When neutral Ga_Zr in Zr2GaSb3 in P-4m2 (24-atom cell) is calculated with HSE06, the near-Fermi-level density of states (DOS, window half-width ≈ 0.4 eV) is 0.395 states/eV per atom.
We ran PBEsol on TiSiSb(100) surface in P4/nmm (9.0 Å film) and found that its calculated E_gap is 0.0 eV.
When rock-salt CrN(001) surface in Fm-3m (4.1 Å film) is calculated with r2SCAN (remark: not the ground state; doubtful), the specific surface energy is 1.4 J/m^2.
We ran HSE06 on La2FeAlO6(100) surface in I4/m (8.1 Å film) (remark: not the ground state) and found that its calculated E_gap is 3.3 eV.
We ran LDA on Sc2Pd2Sn(0001) surface in R-3m (9.8 Å film) (remark: doubtful: it includes the strain energy of another functional's geometry) and found that its specific surface energy is 1.5 J/m^2.
We ran LDA on P_Te (next to 5 Pb and 1 Sn) in Pb3Sn2HgTe6 in Pm (1 in 12) (remark: doubtful: the cells may differ in a second way, such as a distortion that only some of them made, so their differences needn't come from the stated change) and found that its near-Fermi-level density of states (DOS, window half-width ≈ 0.4 eV) is 0.333 states/eV per atom.
When Zn2WO4 in C2/c is calculated with PBEsol, the volume is 13 A^3/atom.
When Na substituting for Ba (site 2 of 3) in Ba4Ta2O9 in P63/m (1 in 8) is calculated with LDA (remark: doubtful), the net μ_spin per cell is 1 μB and the maximum site-projected spin moment is 0.109 μB.
We ran WC on LiMnCl3 in R-3 and found that its magnetic moment per atom is 1.0 μ_B/atom.
We ran MS-PBEl on C15 TiCo2 and found that its near-Fermi-level density of states (DOS, window half-width ≈ 0.4 eV) is 1.313 states/eV per atom.
We ran PBEsol on the (100) surface of Ba2YO3F in P4/nmm (8.7 Å film) and found that its specific surface energy is 0.6 J/m^2.
When Ca8Ga2Si in C2/m is calculated with r2SCAN, the enthalpy of formation is -0.3 eV atom⁻¹.
We ran vdW-DF-C09 on NiPtBi2(10-10) surface in P-3m1 (11.1 Å film) and found that its work function φ is 4.1 eV.
We ran HISS on Ag_Ni (site 3 of 3) in Ca2IrNi4Sb3 in C222 (1 in 12) and found that its near-Fermi-level density of states (DOS, window half-width ≈ 0.4 eV) is 0.493 states/eV per atom.
We ran r²SCAN+SOC on Ir_Rh in RhZn7 in Fm-3m (1 in 4) and found that its substitution energy is 0.5 eV.
When a neutral S vacancy in HfSiS in P4/nmm (24-atom cell) is calculated with r2SCAN, the calculated ε(lowest unoccupied) − ε(highest occupied) is 0.000 eV.
When neutral V_Ga (4-fold site) in Ba2AuGa3Ge4 in P-4m2 (30-atom cell) is calculated with r2SCAN, the near-Fermi-level density of states (DOS, window half-width ≈ 0.4 eV) is 0.322 states/eV per atom.
When neutral Hf_V in HfZrV4 in F-43m (24-atom cell) is calculated with r2SCAN, the mean outward relaxation of the nearest neighbours around the defect is 0.188 Å and the largest atomic shift in the host crystal is 0.207 Å.
We ran r2SCAN on neutral Pt_La in La2Pt8P in Cm (33-atom cell, from the pure elements) and found that its E_f is 5.8 eV.
We ran r2SCAN on Fe substituting for Mn (next to 3 Mn, 12 Ni and 1 Sc) in ScMn3Ni8 in P3m1 (1 in 9) and found that its substitution energy is 0.7 eV.
We ran HSE12s on the (100) surface of Al2MoO6 in P42/mnm (4.5 Å film) and found that its calculated E_g (direct) is 3.371 eV.
When a slab cut parallel to the (001) plane of Fe2Pd8Au (about 12 Å thick (on the ordered crystal's own axes), with Pt for the outermost Pd) is calculated with HSE06, the calculated E_gap is 0.0 eV.
We ran LDA on Y2Ag2MgGa2 in C2/m (remark: doubtful: it includes the strain energy of another functional's geometry) and found that its enthalpy of formation is -0.4 eV atom⁻¹.
We ran HSE06 on In4SnTe5(110) surface in I4/mmm (12.4 Å film) and found that its near-Fermi-level density of states (DOS, window half-width ≈ 0.2 eV) is 0.388 states/eV per atom.